DFT results

| Crystal | Symmetry | System | Functional | Remark | K_0 [GPa] |
|---|---|---|---|---|---|
| WTa₃Si₂C₆ | P3m1, trigonal | - | MACE-MPA-0 (machine-learned potential) | - | 184 |
| InFeRuNb | F4̄3m, cubic | - | PET-OMat-S (machine-learned potential) | - | 194 |
| RbKCs₂Te₆ | Cm, monoclinic | - | PET-OMAD-S (machine-learned potential) | - | 16 |
| In₈CuPdNi₂ | P422, tetragonal | - | PBEsol | - | 90 |
| LaMgSrBaTe₄ | P2/m, monoclinic | - | PBEsol | - | 43 |
| PbAgTeF | P4/nmm, tetragonal | - | BEEF-vdW | - | 45 |
| Pd₈W | I4/mmm, tetragonal | - | MACE-MPA-0 (machine-learned potential) | - | 181 |
| Sr₂CN₂Cl₂ | P3̄m1, trigonal | - | PET-MAD-S 1.6 (machine-learned potential) | - | 22 |
| Cu₄PbCaO₆ | P2₁/m, monoclinic | - | PBEsol | doubtful: the k-mesh, or the interpolation on it, may be too coarse | 68 |
| Ru₅CrSi₄ | P4/mmm, tetragonal | - | PBEsol | not the ground state | 243 |
| AuPtMo | Cmmm, orthorhombic | - | r2SCAN | - | 224 |
| Nb₂WV₂ | R3̄m, rhombohedral | lattice parameters set to V₂WMn₂ values | r2SCAN | - | 433 |